Relaxed structures from a DFT study of these cases:
- Mo(CO)6 adsorbed on a full inhibitor layer of butylamine (bound by BuNH2 → C4H10N* + ½ H2; 5.6 per nm²) on bare TiN(100)
- the reaction [C4H10N]* + Mo(CO)6 → [C4H10N]Mo(CO)5* + CO at a full inhibitor layer of butylamine (bound by BuNH2 → C4H10N* + ½ H2; 5.6 per nm²) on bare TiN(100)
- the reaction Mo(CO)6 → Mo(CO)5* + CO* at a full inhibitor layer of butylamine (bound by BuNH2 → C4H10N* + ½ H2; 5.6 per nm²) on bare TiN(100)
- Mo(CO)6 adsorbed on a full inhibitor layer of butylamine (bound by BuNH2 → C4H10N* + ½ H2; 5.6 per nm²), less one molecule per cell, on bare TiN(100)
- the reaction [C4H10N]* + Mo(CO)6 → [C4H10N]Mo(CO)5* + CO at a full inhibitor layer of butylamine (bound by BuNH2 → C4H10N* + ½ H2; 5.6 per nm²), less one molecule per cell, on bare TiN(100)

They can include metastable forms and reference structures, such as a clean host or a free molecule. Learned potentials proposed many of the starting structures, and made any amorphous part.

A slab (C42H90MoN89O6Ti80), relaxed in r2SCAN+rVV10 with the first 80 atoms held:
308
Lattice="13.3585 0 0 0 13.3585 0 0 0 30" pbc="T T F"
N 0 0 6
N 6.679 0 6
Ti 4.676 0.668 6
Ti 11.355 0.668 6
N 2.672 1.336 6
N 9.351 1.336 6
Ti 0.668 2.004 6
Ti 7.347 2.004 6
N 5.343 2.672 6
N 12.023 2.672 6
Ti 3.34 3.34 6
Ti 10.019 3.34 6
N 1.336 4.008 6
N 8.015 4.008 6
Ti 6.011 4.676 6
Ti 12.691 4.676 6
N 4.008 5.343 6
N 10.687 5.343 6
Ti 2.004 6.011 6
Ti 8.683 6.011 6
N 0 6.679 6
N 6.679 6.679 6
Ti 4.676 7.347 6
Ti 11.355 7.347 6
N 2.672 8.015 6
N 9.351 8.015 6
Ti 0.668 8.683 6
Ti 7.347 8.683 6
N 5.343 9.351 6
N 12.023 9.351 6
Ti 3.34 10.019 6
Ti 10.019 10.019 6
N 1.336 10.687 6
N 8.015 10.687 6
Ti 6.011 11.355 6
Ti 12.691 11.355 6
N 4.008 12.023 6
N 10.687 12.023 6
Ti 2.004 12.691 6
Ti 8.683 12.691 6
Ti 0 0 8.112
Ti 6.679 0 8.112
N 4.676 0.668 8.112
N 11.355 0.668 8.112
Ti 2.672 1.336 8.112
Ti 9.351 1.336 8.112
N 0.668 2.004 8.112
N 7.347 2.004 8.112
Ti 5.343 2.672 8.112
Ti 12.023 2.672 8.112
N 3.34 3.34 8.112
N 10.019 3.34 8.112
Ti 1.336 4.008 8.112
Ti 8.015 4.008 8.112
N 6.011 4.676 8.112
N 12.691 4.676 8.112
Ti 4.008 5.343 8.112
Ti 10.687 5.343 8.112
N 2.004 6.011 8.112
N 8.683 6.011 8.112
Ti 0 6.679 8.112
Ti 6.679 6.679 8.112
N 4.676 7.347 8.112
N 11.355 7.347 8.112
Ti 2.672 8.015 8.112
Ti 9.351 8.015 8.112
N 0.668 8.683 8.112
N 7.347 8.683 8.112
Ti 5.343 9.351 8.112
Ti 12.023 9.351 8.112
N 3.34 10.019 8.112
N 10.019 10.019 8.112
Ti 1.336 10.687 8.112
Ti 8.015 10.687 8.112
N 6.011 11.355 8.112
N 12.691 11.355 8.112
Ti 4.008 12.023 8.112
Ti 10.687 12.023 8.112
N 2.004 12.691 8.112
N 8.683 12.691 8.112
N 0.001 0.004 10.235
Ti 4.693 0.667 10.219
Ti 11.356 0.665 10.222
N 9.351 1.338 10.231
Ti 0.661 2.021 10.241
Ti 7.35 2.007 10.22
N 5.342 2.675 10.236
Ti 3.326 3.331 10.242
Ti 10.023 3.356 10.237
N 1.335 4.012 10.245
Ti 6.004 4.679 10.23
N 10.692 5.343 10.239
Ti 8.693 6.001 10.239
N 6.68 6.677 10.238
Ti 4.669 7.353 10.233
N 2.67 8.013 10.228
Ti 0.661 8.654 10.223
Ti 7.349 8.679 10.232
N 5.35 9.348 10.248
N 12.022 9.345 10.239
Ti 3.376 10.008 10.211
Ti 10.02 10.012 10.23
N 1.337 10.694 10.243
N 8.015 10.682 10.235
Ti 6.012 11.351 10.226
Ti 12.652 11.366 10.212
N 4.008 12.025 10.232
N 10.677 12.022 10.245
Ti 2.015 12.736 10.225
Ti 8.677 12.685 10.227
N 6.683 13.356 10.242
N 2.674 1.344 10.253
N 12.023 2.676 10.253
N 8.014 4.007 10.25
Ti 12.694 4.687 10.264
N 4.01 5.342 10.258
Ti 2.023 5.998 10.252
N 0 6.675 10.286
Ti 11.328 7.34 10.26
N 9.349 8.012 10.26
Ti 9.34 1.331 12.207
Ti 5.35 2.673 12.218
Ti 6.682 6.678 12.216
Ti 2.682 8.035 12.224
Ti 12.014 9.363 12.222
Ti 1.333 10.693 12.21
Ti 8.016 10.684 12.221
Ti 4.009 12.02 12.213
Ti 0 13.356 12.226
N 11.347 0.647 12.275
N 4.697 0.659 12.29
N 0.656 1.994 12.318
N 7.348 1.997 12.304
N 3.353 3.33 12.339
N 10.021 3.319 12.326
Ti 1.338 4.001 12.288
N 6.01 4.678 12.346
Ti 10.677 5.342 12.282
N 8.668 5.996 12.308
N 4.687 7.371 12.326
N 0.672 8.709 12.316
N 7.343 8.679 12.317
N 3.327 10.035 12.337
N 10.02 10.025 12.315
N 6.009 11.34 12.304
N 8.66 12.699 12.337
N 12.699 4.687 12.354
N 2.02 6.027 12.364
N 11.339 7.37 12.405
N 12.698 11.35 12.354
N 2.009 12.691 12.378
Ti 12.014 2.654 12.538
Ti 0.04 6.705 12.451
Ti 2.692 1.319 12.568
Ti 8.005 3.986 12.582
Ti 4.013 5.344 12.603
Ti 9.355 8.013 12.636
Ti 5.332 9.351 12.598
Ti 10.687 12.024 12.562
Ti 6.661 13.352 12.576
N 11.999 2.414 14.444
H 2.057 8.137 14.364
N 2.825 1.344 14.487
N 8.042 3.866 14.496
O 10.655 5.314 14.506
N 4.058 5.39 14.522
N 9.003 8.076 14.528
N 5.335 9.444 14.528
N 10.648 12.093 14.472
N 6.479 13.311 14.49
O 1.316 3.93 14.565
H 8.034 8.38 14.567
H 12.711 0.455 14.737
N 0.211 7.065 14.696
H 12.729 7.644 14.72
H 0.427 9.85 14.698
H 5.772 0.559 14.899
H 8.896 2.009 14.89
H 2.866 2.263 14.914
H 3.484 6.116 14.945
H 5.154 10.379 14.887
H 10.288 12.953 14.878
H 11.247 2.843 14.97
H 7.684 4.678 14.994
H 11.226 10.209 15.115
H 7.453 11.557 15.068
H 5.101 3.7 15.167
H 5.93 7.571 15.188
C 1.293 7.955 15.153
H 3.426 12.824 15.205
C 12.702 1.443 15.251
C 11.436 5.453 15.35
H 0.4 1.722 15.363
C 8.66 2.949 15.418
C 0.638 4.423 15.364
C 2.758 0.3 15.484
C 4.826 4.7 15.533
C 11.21 11.245 15.489
C 7.166 12.533 15.496
H 1.747 13.22 15.526
C 5.814 8.589 15.587
C 0.777 9.315 15.593
H 5.789 5.211 15.724
H 12.263 11.509 15.698
H 9.624 3.345 15.787
H 8.116 13.006 15.789
H 10.564 7.745 15.872
C 9.48 7.904 15.88
H 6.813 8.913 15.932
H 2.756 10.114 15.874
H 1.864 7.483 15.958
H 13.241 9.164 16.21
H 6.909 2.102 16.33
H 9.094 5.802 16.26
H 1.465 11.209 16.326
H 9.319 8.832 16.45
C 1.778 10.162 16.37
H 11.068 0.82 16.497
H 7.717 6.846 16.513
H 5.395 11.797 16.463
C 12.057 1.277 16.617
C 7.807 2.648 16.642
Mo 13.008 5.682 16.572
H 3.971 8.067 16.578
H 9.405 10.92 16.578
H 3.142 4.06 16.711
C 8.798 6.772 16.664
C 6.322 12.313 16.744
H 4.157 1.197 16.838
C 4.926 8.543 16.828
C 10.413 11.292 16.784
C 3.134 0.803 16.871
C 4.087 4.596 16.861
H 11.875 2.275 17.019
H 7.463 3.606 17.045
H 2.49 1.66 17.116
H 4.687 9.571 17.125
H 10.293 12.337 17.092
H 6.013 13.293 17.13
H 3.822 5.612 17.174
H 13.082 12.845 17.233
H 8.837 0.9 17.372
H 11.207 9.475 17.546
H 7.315 10.552 17.469
C 12.882 0.492 17.622
H 5.162 2.914 17.647
H 0.497 0.98 17.728
C 8.544 1.89 17.739
H 5.81 6.79 17.692
H 3.703 12.286 17.738
C 1.882 9.733 17.828
C 7.035 11.544 17.846
C 1.219 5.844 17.866
C 12.513 7.197 17.861
H 2.099 8.667 17.924
C 11.049 10.492 17.904
H 9.478 2.412 17.976
C 4.894 3.926 17.964
C 12.215 4.52 17.952
C 5.597 7.822 17.99
H 2.016 12.681 17.955
C 3.021 13.111 17.965
H 5.842 4.459 18.084
H 12.045 10.894 18.123
H 7.974 12.052 18.086
C 9.111 6.827 18.154
H 6.572 8.289 18.175
H 10.194 6.836 18.29
H 0.94 9.921 18.349
H 2.67 10.273 18.356
H 8.915 4.71 18.563
H 8.75 7.774 18.568
H 6.769 1.232 18.808
O 11.664 3.921 18.775
O 1.929 5.947 18.762
O 12.453 7.906 18.764
H 7.442 5.639 18.874
C 8.532 5.661 18.941
H 5.252 10.907 18.911
H 11.218 13.321 18.912
C 12.215 0.401 18.989
C 7.716 1.741 19.009
H 9.237 10.009 18.989
H 3.822 7.332 19.139
C 6.208 11.395 19.114
H 3.206 3.385 19.214
C 10.219 10.449 19.178
C 4.183 3.864 19.307
C 4.786 7.821 19.276
C 3.317 0.307 19.35
H 4.297 0.791 19.381
H 12.104 1.394 19.429
H 7.476 2.72 19.434
H 2.574 1.055 19.638
H 4.593 8.839 19.622
H 10.056 11.451 19.583
H 5.99 12.369 19.557
H 4.023 4.862 19.718
H 12.797 13.146 19.68
H 8.248 1.167 19.77
H 10.71 9.851 19.948
H 6.732 10.798 19.863
H 4.765 3.29 20.031
H 8.798 5.723 19.998
H 5.316 7.295 20.073
H 3.309 12.878 20.107
C 0.76 3.498 20.755
O 0.429 4.537 21.036

A slab (C41H90MoN89O5Ti80), relaxed in r2SCAN+rVV10 with the first 80 atoms held:
306
Lattice="13.3585 0 0 0 13.3585 0 0 0 30" pbc="T T F"
N 0 0 6
N 6.679 0 6
Ti 4.676 0.668 6
Ti 11.355 0.668 6
N 2.672 1.336 6
N 9.351 1.336 6
Ti 0.668 2.004 6
Ti 7.347 2.004 6
N 5.343 2.672 6
N 12.023 2.672 6
Ti 3.34 3.34 6
Ti 10.019 3.34 6
N 1.336 4.008 6
N 8.015 4.008 6
Ti 6.011 4.676 6
Ti 12.691 4.676 6
N 4.008 5.343 6
N 10.687 5.343 6
Ti 2.004 6.011 6
Ti 8.683 6.011 6
N 0 6.679 6
N 6.679 6.679 6
Ti 4.676 7.347 6
Ti 11.355 7.347 6
N 2.672 8.015 6
N 9.351 8.015 6
Ti 0.668 8.683 6
Ti 7.347 8.683 6
N 5.343 9.351 6
N 12.023 9.351 6
Ti 3.34 10.019 6
Ti 10.019 10.019 6
N 1.336 10.687 6
N 8.015 10.687 6
Ti 6.011 11.355 6
Ti 12.691 11.355 6
N 4.008 12.023 6
N 10.687 12.023 6
Ti 2.004 12.691 6
Ti 8.683 12.691 6
Ti 0 0 8.112
Ti 6.679 0 8.112
N 4.676 0.668 8.112
N 11.355 0.668 8.112
Ti 2.672 1.336 8.112
Ti 9.351 1.336 8.112
N 0.668 2.004 8.112
N 7.347 2.004 8.112
Ti 5.343 2.672 8.112
Ti 12.023 2.672 8.112
N 3.34 3.34 8.112
N 10.019 3.34 8.112
Ti 1.336 4.008 8.112
Ti 8.015 4.008 8.112
N 6.011 4.676 8.112
N 12.691 4.676 8.112
Ti 4.008 5.343 8.112
Ti 10.687 5.343 8.112
N 2.004 6.011 8.112
N 8.683 6.011 8.112
Ti 0 6.679 8.112
Ti 6.679 6.679 8.112
N 4.676 7.347 8.112
N 11.355 7.347 8.112
Ti 2.672 8.015 8.112
Ti 9.351 8.015 8.112
N 0.668 8.683 8.112
N 7.347 8.683 8.112
Ti 5.343 9.351 8.112
Ti 12.023 9.351 8.112
N 3.34 10.019 8.112
N 10.019 10.019 8.112
Ti 1.336 10.687 8.112
Ti 8.015 10.687 8.112
N 6.011 11.355 8.112
N 12.691 11.355 8.112
Ti 4.008 12.023 8.112
Ti 10.687 12.023 8.112
N 2.004 12.691 8.112
N 8.683 12.691 8.112
N 0.001 0.004 10.235
Ti 4.693 0.667 10.218
Ti 11.356 0.665 10.222
N 9.351 1.338 10.231
Ti 0.66 2.021 10.241
Ti 7.35 2.007 10.22
N 5.342 2.675 10.236
Ti 3.326 3.331 10.242
Ti 10.023 3.356 10.237
N 1.335 4.012 10.245
Ti 6.003 4.679 10.23
N 10.692 5.343 10.24
Ti 8.693 6.001 10.239
N 6.68 6.677 10.238
Ti 4.669 7.353 10.233
N 2.67 8.013 10.228
Ti 0.661 8.654 10.223
Ti 7.349 8.679 10.233
N 5.35 9.348 10.249
N 12.022 9.345 10.239
Ti 3.376 10.008 10.211
Ti 10.02 10.012 10.23
N 1.336 10.694 10.243
N 8.015 10.682 10.235
Ti 6.012 11.351 10.226
Ti 12.652 11.366 10.212
N 4.008 12.025 10.232
N 10.677 12.022 10.245
Ti 2.015 12.736 10.225
Ti 8.677 12.685 10.227
N 6.683 13.356 10.243
N 2.673 1.344 10.252
N 12.022 2.676 10.253
N 8.013 4.007 10.251
Ti 12.694 4.687 10.264
N 4.01 5.342 10.258
Ti 2.023 5.998 10.252
N 0 6.675 10.286
Ti 11.328 7.339 10.26
N 9.349 8.012 10.261
Ti 9.34 1.331 12.208
Ti 5.35 2.673 12.218
Ti 6.682 6.677 12.216
Ti 2.683 8.035 12.223
Ti 12.013 9.363 12.222
Ti 1.333 10.693 12.21
Ti 8.016 10.684 12.222
Ti 4.009 12.02 12.213
Ti 0 13.356 12.226
N 11.347 0.647 12.275
N 4.696 0.659 12.289
N 0.655 1.993 12.318
N 7.348 1.998 12.304
N 3.353 3.329 12.338
N 10.021 3.319 12.326
Ti 1.338 4 12.287
N 6.009 4.678 12.347
Ti 10.677 5.342 12.282
N 8.668 5.996 12.309
N 4.687 7.37 12.326
N 0.672 8.709 12.315
N 7.343 8.679 12.317
N 3.327 10.035 12.338
N 10.02 10.024 12.314
N 6.01 11.34 12.304
N 8.66 12.699 12.337
N 12.699 4.687 12.353
N 2.02 6.027 12.363
N 11.339 7.37 12.405
N 12.698 11.35 12.355
N 2.009 12.691 12.378
Ti 12.014 2.654 12.538
Ti 0.041 6.705 12.451
Ti 2.692 1.319 12.567
Ti 8.005 3.986 12.583
Ti 4.012 5.344 12.603
Ti 9.354 8.012 12.637
Ti 5.332 9.351 12.598
Ti 10.687 12.024 12.562
Ti 6.661 13.351 12.575
N 11.998 2.416 14.444
H 2.063 8.135 14.363
N 2.827 1.346 14.486
N 8.04 3.866 14.497
O 10.655 5.308 14.509
N 4.049 5.389 14.524
N 9.003 8.077 14.528
N 5.335 9.442 14.527
N 10.644 12.091 14.472
N 6.479 13.311 14.49
O 1.319 3.927 14.561
H 8.034 8.38 14.568
H 12.701 0.455 14.741
N 0.214 7.066 14.693
H 12.731 7.644 14.718
H 0.432 9.852 14.69
H 5.776 0.564 14.897
H 8.889 2.005 14.889
H 2.871 2.266 14.913
H 3.461 6.105 14.945
H 5.143 10.375 14.887
H 10.28 12.95 14.877
H 11.245 2.846 14.968
H 7.688 4.679 14.994
H 11.216 10.206 15.12
H 7.44 11.551 15.068
H 5.097 3.705 15.174
H 5.939 7.572 15.188
C 1.296 7.957 15.15
H 3.433 12.829 15.209
C 12.699 1.444 15.251
C 11.44 5.449 15.35
H 0.398 1.72 15.359
C 8.657 2.946 15.417
C 0.643 4.425 15.358
C 2.76 0.303 15.484
C 4.819 4.705 15.537
C 11.203 11.244 15.491
C 7.159 12.529 15.496
H 1.75 13.219 15.521
C 5.816 8.589 15.587
C 0.78 9.319 15.586
H 5.78 5.22 15.726
H 12.257 11.505 15.701
H 9.624 3.339 15.784
H 8.112 12.996 15.791
H 10.565 7.744 15.87
C 9.481 7.904 15.88
H 6.812 8.919 15.934
H 2.76 10.112 15.869
H 1.863 7.487 15.959
H 13.243 9.169 16.202
H 6.905 2.108 16.333
H 9.094 5.802 16.255
H 1.472 11.212 16.316
H 9.321 8.832 16.45
C 1.782 10.164 16.363
H 11.063 0.838 16.504
H 7.719 6.848 16.518
H 5.385 11.799 16.46
C 12.056 1.285 16.62
C 7.807 2.649 16.643
Mo 13.015 5.684 16.565
H 3.972 8.056 16.569
H 9.397 10.925 16.579
H 3.139 4.059 16.72
C 8.801 6.772 16.664
C 6.313 12.313 16.743
H 4.148 1.207 16.844
C 4.923 8.536 16.824
C 10.405 11.295 16.786
C 3.127 0.808 16.872
C 4.082 4.6 16.867
H 11.886 2.286 17.022
H 7.469 3.608 17.048
H 2.478 1.662 17.112
H 4.678 9.563 17.121
H 10.287 12.342 17.091
H 6.006 13.294 17.127
H 3.811 5.615 17.18
H 13.071 12.845 17.228
H 8.828 0.894 17.369
H 7.302 10.551 17.472
C 12.879 0.492 17.621
H 5.164 2.922 17.649
H 11.195 9.479 17.553
H 0.498 0.973 17.723
C 8.541 1.885 17.738
H 5.816 6.788 17.69
H 3.702 12.296 17.746
C 12.521 7.206 17.847
C 1.882 9.737 17.822
C 7.021 11.543 17.847
C 1.208 5.813 17.888
H 2.088 8.669 17.919
C 11.038 10.497 17.909
H 2.01 12.68 17.948
H 9.479 2.401 17.974
C 4.898 3.934 17.966
C 12.25 4.525 17.965
C 5.591 7.817 17.989
C 3.013 13.116 17.966
H 5.847 4.469 18.074
H 12.034 10.899 18.129
H 7.959 12.05 18.09
C 9.121 6.822 18.152
H 6.56 8.292 18.186
H 10.204 6.833 18.282
H 0.941 9.934 18.342
H 2.674 10.269 18.35
H 8.934 4.703 18.554
H 8.759 7.767 18.572
O 12.461 7.917 18.748
H 6.762 1.242 18.808
O 11.746 3.927 18.817
O 1.885 5.879 18.812
H 7.459 5.624 18.875
C 8.55 5.651 18.938
H 5.236 10.902 18.907
H 11.222 13.317 18.917
C 12.218 0.403 18.99
C 7.714 1.74 19.009
H 9.225 10.013 18.992
H 3.807 7.305 19.116
C 6.19 11.395 19.113
H 3.224 3.4 19.241
C 10.205 10.457 19.181
C 4.203 3.878 19.318
C 4.765 7.804 19.266
C 3.293 0.315 19.352
H 4.27 0.805 19.393
H 12.102 1.395 19.429
H 7.486 2.72 19.438
H 2.544 1.061 19.631
H 4.558 8.818 19.613
H 10.037 11.461 19.581
H 5.967 12.369 19.552
H 4.048 4.876 19.727
H 12.804 13.15 19.679
H 8.242 1.158 19.767
H 6.714 10.801 19.866
H 4.796 3.308 20.036
H 8.821 5.71 19.994
H 10.696 9.865 19.956
H 5.29 7.28 20.068
H 3.28 12.888 20.111
